According to r2SCAN+rVV10, the reaction ZrCl4 → ZrCl3* + Cl* (dissociative adsorption) on (0001)-oriented SiO2 in the α-quartz phase with an uncovered, siloxane-bridged surface (1.44 nm² cell) (remark: charges from the smooth valence density) has a q_Bader(reacting Si) at the TS of 3.14 e, a q_Bader(reacting O) at the TS of -1.48 e, a q_Bader(reacting Zr) at the TS of 2.46 e and a q_Bader(reacting Cl) at the TS of -0.71 e.